DFT results

trigonal Ru₂Co₄PtGe₂Si₂ (space group P3m1)
functional: GGA-PBEsol
remark: doubtful: the cell and its end members may not have kept one structure
energy of mixing from Ru2Co5Ge2Si2 and Ru2Pt5Ge2Si2 in the P3m1 structure: -28.73 meV/atom